Q: What does GW (G0W0@HSE06) give for rubidium hexachlorozirconate in P-3m1?
A: The calculated E<sub>g</sub> is 6.6 eV.

Q: What does DFT-HSE06 give for BeK<sub>4</sub>As<sub>2</sub> in R-3m?
A: The calculated E<sub>g</sub> is 1.5 eV.

Task: estimate the DFT-HSE06 result for NiC2N2SeS in Cm (+1.5% uniaxial strain along [010]).
Answer: calculated E<sub>g</sub> 2.4 eV

Q: What does DFT (LDA) give for Al<sub>2</sub>Ni<sub>4</sub>TiSc in P4/mmm?
A: The calculated E<sub>g</sub> is 0.0 eV.

Q: What does TM give for Ru<sub>2</sub>MoNb<sub>3</sub> in P4/mmm?
A: The calculated E<sub>g</sub> is 0.0 eV.

Task: estimate the DFT-HSE06 result for nickel monosilicide in P2<sub>1</sub>3 (at the lattice parameters of NiGe).
Answer: calculated E<sub>g</sub> 0.0 eV
As measured, unstrained NiSi (Pnma) has a band gap of 0 eV (metallic, no gap).

Q: What does DFT-HSE06 give for TiNbSi<sub>2</sub> in Pmn2<sub>1</sub>?
A: The calculated E<sub>g</sub> is 0.0 eV.

Task: estimate the MN15 result for HgMg<sub>2</sub>P<sub>2</sub> in P3m1.
Answer: calculated E<sub>g</sub> 2.4 eV

Q: What does PBE0 give for Al<sub>2</sub>GaInN<sub>4</sub> in R3m ((0001) in-plane biaxial strain of -3.6%, no out-of-plane cell relaxation)?
A: The calculated E<sub>g</sub> is 2.9 eV.

Task: estimate the WC result for InPO4 in I-4 (on the lattice of GaPO4).
Answer: calculated E<sub>g</sub> 3.1 eV
Measurements on unstrained InPO4 (orthorhombic, Cmcm) find a band gap of 4.5 eV.

Task: estimate the r2SCAN+D3(BJ) result for InSiTe<sub>3</sub> in P-31m (under biaxial strain of +1.6% in the (0001) plane).
Answer: calculated E<sub>g</sub> 0.7 eV

Task: estimate the DFT (LDA) result for disilicon dinitride oxide in Cmc2<sub>1</sub> (under biaxial strain of +4.5% in the (001) plane).
Answer: calculated E<sub>g</sub> 4.3 eV

Q: What does DFT-HSE06 give for GaTi<sub>2</sub>N in R-3m (at a pressure of 5 GPa)?
A: The calculated E<sub>g</sub> is 0.0 eV.

Q: What does PBEsol+DMFT give for Fe<sub>4</sub>LaCa<sub>3</sub>C<sub>4</sub> in I4mm?
A: The calculated E<sub>g</sub> is 0.0 eV.

Task: estimate the revTPSS result for KRbAuBr3I in Pm.
Answer: calculated E<sub>g</sub> 0.0 eV

Q: What does vdW-DF-cx give for CuAl2-type CuIn<sub>2</sub>?
A: The calculated E<sub>g</sub> is 0.0 eV.